DFT results

Crystal, System, Method, Remark, Result
"slab model of the monoclinic HfO2 (-111) surface (P21/c, free-standing, 6 cation layers)", "with 2 H2O taken up on each face, doped with 1 Al for Hf and 1 interstitial H per 44 Å² cell, dopants in the middle layers", r2SCAN on r2SCAN+rVV10 geometries, not checked against measurements, "solution energy E_sol of Al from corundum and H2O, with release of monoclinic HfO2 1.101 eV per Al"
"SiO2(101) (α-cristobalite, 4.9 single silanols/nm²)", "band of the antisymmetric N-H stretch of NH2 bonded to N and Ru (one mode per cell) at the reacting site after the step O-Ru(EtCp)* + N2H4 → O-Ru(NHNH2)* + EtCpH (earlier: Ru(EtCp)(dmpd) binds at O-H and loses dmpd as Hdmpd; dmpd = 2,4-dimethylpentadienyl), 1.6 nm² cell", r2SCAN+rVV10, the product may have lower forms, average length of the stretching bonds 1.017 Å; Cartesian IFC between the bonded atoms in the bond direction 39.5 eV/Å²
H3O⁺-assisted hydrolysis of SiF3–OSi(OH)3 (a cluster mimicking SiO2) at the Si–O bond in water, "no further explicit waters, etchant at 1 mol/L, associative path", ωB97M-V/SMD//B3LYP-D4, "this method missed its lab check; with so few waters the separated reactants lie too high, so the etchant seems too reactive", "electronic energy ΔE of the prereaction complex referenced to the free reactants -33.4 kJ/mol; ΔE_elec of TS1 (Si–O formation, H transfer) vs. separated reactants 71.0 kJ/mol; ΔE_elec of the intermediate (adduct) vs. separated reactants 21.9 kJ/mol; E_elec(TS2, Si–O breaking and H transfer) − E_elec(separated reactants) 40.5 kJ/mol; E_el(product complex) − E_el(separated reactants) 18.9 kJ/mol"
CH2 adsorbed on Al-terminated Al3Ti(110) precovered with 12.1 C per nm², 1.4 nm² cell, rev-vdW-DF2, the surface itself rearranges; the layer rearranges into a lower form than its reference; an adsorbed state may be short-lived; the search may have missed a lower arrangement of the layer; may include a further rebuilding of the surface, adsorbate-induced work function change -0.04 eV; highest-frequency harmonic mode of the adsorbate 2997 cm^-1